Simulation summary

[HSE06] monoclinic MgCd3Te4(010) (Cm), 11.5-Å-thick slab: γ_surf = 0.2 J m⁻²
[HSE06] orthorhombic Nb2Co3Cu (Ama2) (remark: doubtful: it includes the strain energy of another functional's geometry): enthalpy of formation = 0.0 eV atom⁻¹
[r2SCAN+SOC] hexagonal La3Rh2CuIn3 (P-62m): volume = 23 A^3/atom
[PET-OMAD-S (machine-learned potential)] monoclinic TiCu2Al (P2/m), neutral antisite Al on the Ti sublattice (Al_Ti), 36-atom cell, chemical potentials of the pure elements: ΔE_f = -0.5 eV
[HISS+SOC] BaNi2Si, (100) thin film, ≈10 Å thick, Ba → Sr substitution at the outermost Ba sites: work function = 3.2 eV
[r2SCAN] orthorhombic TiSnSi2O8 (Pmmm) (remark: doubtful: the cell and its end members may not have kept one structure): formation energy referenced to the Pmmm phases of TiSiO4 and SnSiO4 = 14.94 meV/atom
[r2SCAN] orthorhombic Ta4N3 (Fmmm): density of states within about 0.4 eV of the Fermi energy = 0.303 states/eV per atom
[PBEsol] Ta2NbCoWMo4 (Cm): enthalpy of formation = 0.0 eV atom⁻¹
[r2SCANh] tetragonal Rb5AuO2Te (P4/mmm): calculated bandgap energy = 2.1 eV
[PBEsol+DMFT] orthorhombic WCr(001) (Imma), 8.5-Å-thick slab: largest screened d-shell local moment in the paramagnetic phase = 0.360 μB, largest instantaneous d-shell moment m_inst = 2.017 μB, quasiparticle mass enhancement 1/Z = 1.225
[r2SCAN] tetragonal Sc2FeAu (P4/mmm), neutral antisite Fe on the Au sublattice (Fe_Au), 32-atom host supercell (remark: doubtful: the cells may be in different spin or electronic states, so their differences needn't come from the stated change): mean outward relaxation of the nearest neighbours around the defect = -0.064 Å, displacement d_max of the most displaced host atom = 0.215 Å
[r2SCAN] AlB2-type YB2 (P6/mmm), substitutional K impurity at the Y site (K_Y), sublattice concentration 1/8: lattice constant a = 3.294 Å, c = 3.942 Å, ⟨d⟩ from the doped site to its 12 NNs = 2.804 Å, ΔV_atom/V_atom = 1.668 %